First-principles data

## HfZr2S6 [R-3], sheet, 1 layer
HSE06+BSE results
binding energy of the first direct exciton: 0.759 eV
optical gap (lowest bright exciton): 1.983 eV

## Ag6ZnGa [P4/mmm], cadmium at the gallium position (CdGa), on 1 of 4 sublattice sites
r2SCAN meta-GGA results
energy of substitution: -0.3 eV

## Ca3Zn2Ge4(110) surface [C2/m], t_film = 11.7 Å
HSEsol results
N(E) within ~0.2 eV of E_F: 0.224 states/eV per atom

## Mn2CrGeS6 [R3]
r2SCAN meta-GGA results
a-axis lattice constant: 6.146 Å
lattice parameter c: 16.54 Å